Computed values

When a neutral Sb vacancy (V<sub>Sb</sub>) in FrMnSb (francium manganese antimonide) (space group P4/nmm) (supercell of 24 atoms) is calculated with r2SCAN meta-GGA, the mean outward shift of the defect site's first shell of neighbours is -0.183 Å and the largest shift of a host atom is 0.208 Å.